Pb2Se2VO8Cl (P21), at 6 GPa / DFT-LDA / CBM effective mass: 1.94 m_0
TiFePd (Imma) / GGA-PBE (remark: doubtful) / density: 7.821 g cm⁻³ / mean distance to the closest neighbouring atom: 2.595 Å / a-axis length: 4.847 Å / length of lattice vector b: 5.230 Å / lattice parameter c: 7.040 Å / average distance from the Ti site to its 16 nearest neighbors: 2.976 Å